First-principles data

Calculations on the (101) surface of Y2Sc4Sn3O2 (I4/mmm) (4.3 Å film) with r2SCAN+D3(BJ) yield an electronic density of states near the Fermi level (within about 0.2 eV) of 0.920 states/eV per atom.

Calculations on the (010) surface of Zr2IrPtSi2 (Pmn21) (13.1 Å film) with GGA-PBEsol yield an electronic density of states near the Fermi level (within about 0.2 eV) of 0.585 states/eV per atom.

Calculations on Ag<sub>2</sub>Bi<sub>2</sub>Sr(100) surface (P4/nmm) (7.1 Å thick film) with r2SCAN+D4+SOC yield an electron work function of 3.90 eV.

Calculations on La6Sc3CoPt5 (C2/m) (far pair) with HSE yield an electronic density of states near the Fermi level (within about 0.4 eV) of 0.784 states/eV per atom.

With vdW-DF-cx, we obtain for a neutral Se vacancy (next to 3 V) in PtV2Se6 (C2/m) (27-atom cell) an electronic density of states near the Fermi level (within about 0.4 eV) of 0.460 states/eV per atom, a near-E<sub>F</sub> spin polarization of 48.40 %, a net magnetic moment of the simulation cell (spin only) of 7.933 μ_B and a maximum local spin moment of 1.486 μ_B.

Calculations on La<sub>2</sub>NiY (P4mm) with HSE (remark: doubtful: it includes the strain energy of another functional's geometry) yield an enthalpy of formation of -0.12 eV/atom.

Calculations on a neutral Cl interstitial in Cs2BiCl5 (I4mm) (32-atom cell) with HSE yield a max. displacement of host atoms of 0.205 angstrom.

With PET-OMat-S (machine-learned potential), we obtain for BaCdCs<sub>2</sub>S<sub>4</sub>Zn (Cm) a G<sub>VRH</sub> of 9.85 GPa, an isotropic Young's modulus in the Voigt–Reuss–Hill (VRH) scheme of 24.97 GPa, a highest zone-center phonon frequency of the computed cell of 290.7 1/cm, an energy relative to the composition-weighted average of Cs<sub>2</sub>BaZn<sub>2</sub>S<sub>4</sub> and Cs<sub>2</sub>BaCd<sub>2</sub>S<sub>4</sub> in their C2/m forms of 8.484 meV atom⁻¹, a Poisson's ratio (Voigt–Reuss–Hill average) of 0.268 and an aggregate compressional wave velocity V<sub>P</sub> of 2.777 km/s.

Calculations on AgCu<sub>2</sub>Ni<sub>2</sub> (Fmm2) with MACE-MPA-0 (machine-learned potential) yield an average volume per atom of 12.8 Å³/atom.

With HSE, we obtain for a 2D form of Hf<sub>2</sub>Se<sub>7</sub>TeTi<sub>2</sub> an electronic density of states near the Fermi level (within about 0.4 eV) of 0.154 states/eV per atom.

Calculations on Mg2YPd (Cmcm) with PET-OMat-S (machine-learned potential) yield an average volume per atom of 22.2 Å³/atom.

With GGA-PBEsol, we obtain for AuBaMg<sub>2</sub>Zn(100) surface (I4mm) (6.7 Å thick film) (remark: doubtful) an electronic density of states near the Fermi level (within about 0.2 eV) of 0.691 states/eV per atom.

Calculations on zinc substituting for molybdenum (Zn<sub>Mo</sub>) in Mo<sub>2</sub>O<sub>8</sub>Zr (P-3m1) (16.7% Zn-doped) with HSE06+D3(BJ) yield a calculated largest eigenvalue gap in the neighborhood of the Fermi level of 1.710 eV, a calculated HOMO-LUMO gap of 0.233 eV, a net magnetic moment of the simulation cell (spin only) of 4 μ_B and a maximum local spin moment of 1.528 μ_B.

With DFT-LDA, we obtain for CrNi<sub>4</sub> (I4/m) an electronic density of states near the Fermi level (within about 0.2 eV) of 1.263 states/eV per atom.

Calculations on P<sub>3</sub>Pu<sub>4</sub>Sb (Pm-3m) with GGA-PBEsol yield an electronic density of states near the Fermi level (within about 0.4 eV) of 3.056 states/eV per atom, a near-E<sub>F</sub> spin polarization of 96.18 %, a G<sub>VRH</sub> of 48.91 GPa, an isotropic Young's modulus in the Voigt–Reuss–Hill (VRH) scheme of 122.4 GPa, a maximum local spin moment of 4.651 μ_B and an energy relative to the composition-weighted average of PuSb and PuP in their Fm-3m forms of 117.7 meV atom⁻¹.

Calculations on Pd2Ni3PtSi4 (Amm2) with r²SCAN yield an average volume per atom of 12.6 Å³/atom.

Calculations on a neutral vacant copper site (Va<sub>Cu</sub>) (site 3 of 5) in AgCu<sub>9</sub> (Cmmm) (Cu-rich limit, 50-atom supercell) with r2SCAN+SOC (remark: doubtful: it includes the strain energy of another functional's geometry) yield a formation energy E<sub>f</sub> of 1.01 eV.

Calculations on Au<sub>2</sub>Se<sub>4</sub>SiSr (I222) with vdW-DF2 yield a calculated band gap E<sub>g</sub> of 1.04 eV.

With GGA-PBEsol, we obtain for a neutral vacant silver site (Va<sub>Ag</sub>) (next to 8 Ag and 4 Pd) in Ag<sub>5</sub>Pd<sub>2</sub> (P-1) (28 atoms per supercell) an electronic density of states near the Fermi level (within about 0.4 eV) of 0.309 states/eV per atom.

Calculations on a neutral Al interstitial in HfCrAlC (P-6m2) (32-atom cell, from the pure elements) with PET-OMat-S (machine-learned potential) yield a formation energy E<sub>f</sub> of 1.47 eV.

With r²SCAN, we obtain for a neutral germanium-on-strontium antisite (Ge<sub>Sr</sub>) in GeSe<sub>3</sub>Sr (C2/m) (30 atoms per supercell) a mean outward displacement of first-shell atoms from the defect site of 0.009 angstrom and a max. displacement of host atoms of 0.234 angstrom.

Calculations on a neutral germanium-on-tin antisite (Ge<sub>Sn</sub>) in Bi<sub>2</sub>GeSnTe<sub>5</sub> (R3m) (36-atom supercell, elemental reference states) with HSE (remark: doubtful: it includes the strain energy of another functional's geometry) yield a formation energy E<sub>f</sub> of 0.42 eV.

With GGA-PBEsol, we obtain for Ga<sub>2</sub>GeS (I-42d) (remark: without LO-TO splitting) a highest Γ-point phonon frequency of 295 1/cm.

With DFT-LDA, we obtain for B<sub>2</sub>Ga<sub>3</sub>P<sub>3</sub>Sb<sub>2</sub> (R3m) an electronic density of states near the Fermi level (within about 0.2 eV) of 0.116 states/eV per atom.